Computed values

With r2SCAN meta-GGA, we obtain for EuIr2 [Fd-3m] a site moments (Eu) of 6.68 μB and a site moments (Ir) of -0.37 μB.
Calculations on tetragonal MnRh4AuGa2 [#123] with r2SCAN meta-GGA yield a bulk modulus of 200 GPa.